r2SCAN+rVV10 gives Cr₃B₄ [Immm] a density of states within about 0.2 eV of the Fermi level of 0.590 states/eV per atom.